At the ωB97M(2)//PBE0-D3(BJ) level, the gas-phase reaction SnMe3(Me-amd) → SnMe2(Me-amd) + Me (Me-amd: N,N'-dimethylacetamidinato) shows a bond dissociation enthalpy, ΔH_298 of 292.2 kJ mol⁻¹.